Task: estimate the DFT-HSE06 result for Hf on Al's site next to Si on Al's site in wurtzite AlN in P63mc (charge -1, spin 1/2, about Cs symmetry, nucleus: Al with 4 N at 1.88 to 1.90 Å, 5.5 Å from the atom with the most spin, mean of 2 alike) (remark: the isotropic part lacks core polarization).
Answer: principal ²⁷Al hyperfine coupling of smallest magnitude 5.99 MHz, ²⁷Al principal hyperfine constant A_ii (middle in magnitude) 6.30 MHz and aluminum-27 A-tensor principal value with the largest magnitude 7.44 MHz